Calculated properties

We ran r2SCAN+rVV10 on an ultrathin sheet of C (#69) (4L) and found that its cleavage energy is 0.4 J/m2.